Computed values

Within HSE06 with spin–orbit coupling, holes in RbAlAs2O7 (P-1) (remark: The holes are so heavy that they may hop rather than move in bands, which the calculation assumes) is found to have a thermopower at 900 K for a doping level of 1e+18 cm⁻³ of 792 uV/K, a thermopower at 900 K for a doping level of 1e+19 cm⁻³ of 593 uV/K, a thermopower at 900 K for a doping level of 1e+20 cm⁻³ of 394 uV/K and a thermopower at 900 K for a doping level of 1e+21 cm⁻³ of 194 uV/K. Within r2SCAN+rVV10, Bi2Sn3Te6 (R-3m) is found to have a NN Bi–Te separation of 3.06 Å and a NN Sn–Te separation of 3.14 Å. Electrons as charge carriers in KBiSe2 (R-3m) was studied in r2SCAN with spin–orbit coupling (remark: The undoped crystal's own electrons and holes change the coefficient by 10 μV/K or more up to 10¹⁸ per cm³ at 900 K, and the second set's often at heavier doping and lower temperature too. Those values hang on the gap, and on giving electrons and holes the same relaxation time. r2SCAN usually makes a gap too narrow. HSE06 gives these bands a gap of 1.17 eV), where its thermopower at room temperature for a doping level of 1e+18 cm⁻³ equals -359 uV/K, its thermopower at room temperature for a doping level of 1e+19 cm⁻³ equals -177 uV/K and its thermopower at room temperature for a doping level of 1e+20 cm⁻³ equals -63 uV/K. La5B2N6 (C2/m) was studied in r²SCAN, where its bulk resistivity at room temperature equals 57.0 uOhm cm.